DFT results

## hexagonal ordered Ge1.5Si1.5N4 in P-6, hexagonal, under uniaxial strain of +1% in the [0001] direction
DFT (PBEsol) results
lowest optical phonon frequency at Γ (imaginary shown as negative): 135.5 cm-1
mean electronic dielectric constant ε_∞: 4.746

## wurtzite AlSb, +1% (11-20) biaxial strain
DFT (PBE) results
lowest optical phonon frequency at Γ (imaginary shown as negative): 48.63 cm-1

## AgGaSeTe in P4/mmm
MACE-MPA-0 (machine-learned potential) results
lowest optical phonon frequency at Γ (imaginary shown as negative): -65.98 cm-1

## monoclinic Ge4O12TiZr in C2, monoclinic
rigid-ion Morse (force field) results
lowest optical phonon frequency at Γ (imaginary shown as negative): 108.7 cm-1